Crystal & Symmetry & System & Theory & Theoretical E_g [eV] \\
\hline
CsScMo2O8 & P-3m1 & ε_[1-100] = +1%, uniaxial & HSEsol & 5.1 \\
ScAlO3 & R-3c & - & PBE0 & 6.5 \\